crystal	theory	remark	segregation energy from its most stable site in bulk Ir (negative if bound) [eV]
Cu migration along the Σ9 (221)[1-10] symmetrical tilt grain boundary in fcc Ir	r2SCAN meta-GGA	this method missed its lab check	-0.21